crystal, case, theory, remark, "binding energy (positive if bound) relative to 2 separate atoms of interstitial H 4.7 Å into the amorphous InGaZnO4, Fermi level at the CBM of amorphous InGaZnO4 [eV]"
defect complex V_O + 2 H near the heterointerface of an amorphous Al2O3 film on amorphous InGaZnO4, at a depth of 2.4 Å in amorphous InGaZnO4 from interface 1, DFT-r2SCAN, one site in one model; a nearby site is lower; a lower state of another sort isn't counted; a lower structure may be missing; includes a wider rearrangement of the stack; not checked against measurements, -0.60